Simulation summary

## a-InGaZnO4, In atom (bonded to 5 O; 3.55 Å from the defect) at interstitial H (charge -1; as H on metal; nearest metals Zn at 1.7 Å, In at 1.9 Å, Zn at 2.6 Å, Zn at 3.4 Å and Ga at 3.4 Å)
DFT (r2SCAN) results
remark: such values missed their lab check, which had only other elements; a learned potential made the glass; usually not the lowest form at this charge
¹¹⁵In quadrupolar coupling constant C_Q: 123 MHz
asymmetry parameter of the nuclear quadrupole interaction: 0.74